Computed values

We ran r²SCAN on YNi2Ga in P6_3/mmc and found that its formation energy is -0.6 eV per atom.
We ran r2SCAN+rVV10 on the (121) surface of ZnGaAlO4 in Imma (remark: may be polar) and found that its surface energy is 2.0 J/m².